{"formula": "MgLaPt", "sg": "P4/nmm", "xc": "r2SCAN", "near-Fermi-level density of states (DOS, window half-width ≈ 0.4 eV) [states/eV per atom]": 0.646}
{"formula": "Hf₃Zr₅N₈", "sg": "No. 166", "case": "Ta dopant on a Zr site (site 3 of 3), on 1 of 10 sublattice sites", "xc": "HSE06", "near-Fermi-level density of states (DOS, window half-width ≈ 0.4 eV) [states/eV per atom]": 0.261}
{"formula": "LaY2Ni4Zn2", "sg": "C2/m", "case": "Ti substituting for Y, 1 in 8", "xc": "PBEsol", "near-Fermi-level density of states (DOS, window half-width ≈ 0.4 eV) [states/eV per atom]": 0.731}
{"formula": "TaSn₂S₃Se₃", "sg": "No. 156", "case": "neutral S on the Se site (site 1 of 3), calculated in a cell of 36 atoms", "xc": "r²SCAN+D3(BJ)", "near-Fermi-level density of states (DOS, window half-width ≈ 0.4 eV) [states/eV per atom]": 0.233}
{"formula": "TiMoN₂", "sg": "No. 194", "case": "W dopant on a Mo site, on 1 of 8 sublattice sites", "xc": "PBEsol", "near-Fermi-level density of states (DOS, window half-width ≈ 0.4 eV) [states/eV per atom]": 0.395}
{"formula": "Ti3NbRu4", "sg": "P4/mmm", "xc": "HSE06", "near-Fermi-level density of states (DOS, window half-width ≈ 0.4 eV) [states/eV per atom]": 0.336}
{"formula": "Rh₂Sn₃Pb", "sg": "No. 42", "xc": "LAK", "near-Fermi-level density of states (DOS, window half-width ≈ 0.4 eV) [states/eV per atom]": 0.400}
{"formula": "Ti₅B₃Si₂", "sg": "No. 12", "xc": "rMS-RPBEl", "near-Fermi-level density of states (DOS, window half-width ≈ 0.4 eV) [states/eV per atom]": 0.484}
{"formula": "TaCoAl₅", "sg": "No. 123", "case": "Cu dopant on a Co site, on 1 of 4 sublattice sites", "xc": "HSE06", "near-Fermi-level density of states (DOS, window half-width ≈ 0.4 eV) [states/eV per atom]": 0.367}
{"formula": "La₂Pd₃AgP₄", "sg": "No. 115", "case": "neutral Pd on the Ag site, calculated in a cell of 40 atoms", "xc": "optB86b-vdW", "near-Fermi-level density of states (DOS, window half-width ≈ 0.4 eV) [states/eV per atom]": 0.352}
{"formula": "NbMo₃S₄Se₄", "sg": "No. 187", "xc": "LDA", "near-Fermi-level density of states (DOS, window half-width ≈ 0.4 eV) [states/eV per atom]": 0.232}
{"formula": "Nb₂Ni₉Cu", "sg": "No. 123", "case": "W dopant on a Nb site, on 1 of 8 sublattice sites", "xc": "r2SCAN", "near-Fermi-level density of states (DOS, window half-width ≈ 0.4 eV) [states/eV per atom]": 0.618}